DFT results

| Formula | Space group | Method | Result |
|---|---|---|---|
| Ag2HgGeS4 | I-42m, No. 121 | DSH | theoretical band gap 1.6 eV |
| KLaSi2O6 | Fm-3m, No. 225 | MACE-MPA-0 (machine-learned potential) | energy of formation -2.7 eV per atom |
| stannite Cu2ZnGeSe4 | I-42m | DFT-PBEsol | density of states within about 0.4 eV of the Fermi level 0.124 states/eV per atom; highest zone-centre vibration of the computed cell 270.4 cm⁻¹ |
| MgAgInAl | Cm | PBEsol+D3 | theoretical band gap 0.0 eV |